Computed values

## zircon-type TiSiO<sub>4</sub>
hybrid DFT (HSE06) results
remark: doubtful
m<sub>e</sub>*: 4.43 mₑ

## GaAlSeS, two-dimensional crystal, two layers, turned 180°, Se over S
r²SCAN+D3(BJ) results
remark: doubtful
ionisation energy: 5.13 eV

## BaSrNi6 (space group R-3m), 1 + 1 superlattice
DFT-PBEsol results
atomic volume: 18.1 Å³/atom

## TaNbCo (space group P4/nbm), 2 + 2 superlattice
DFT-PBEsol results
formation energy per atom: -0.23 eV per atom